First-principles data

## interstitial Si near the interface of SiO2 on Si(001) (model 3), 5.4 Å into the Si from interface 1, bonded to 4 Si at charge +2, bonded to 4 Si at charge -1
TASK results
remark: one site in one model; a metastable level in HSE06; its depth differs with its charge; the same calculation in HSE06 missed its lab check
+2/+1 CTL with respect to the VBM of Si: 0.38 eV